(101) surface of α-cristobalite SiO2 with 4.9 Q³ silanols per nm², reaction O-SiH2I* + O → O-SiHI* + OH (hydrogen abstraction by a radical; following O-H* + SiH2I2 → O-SiH2I* + HI; the grafted Si is bonded to one O of the surface), 1.63 nm² cell by HSE06-D3(BJ)//r2SCAN+rVV10 → calculated thin-slab Eg including surface states prior to reaction 6.28 eV, vacuum-referenced highest occupied level of the unreacted slab -7.59 eV, lowest unoccupied orbital energy of the unreacted slab on the vacuum scale -1.31 eV, calculated electronic gap of the thin slab model with its surface states following the reaction and release of any volatile product 2.79 eV, highest occupied level of the slab relative to the vacuum level after the reaction and removal of any gaseous product -6.14 eV, energy of the slab's lowest unoccupied state relative to the vacuum level after reaction and removal of any gas-phase product -3.35 eV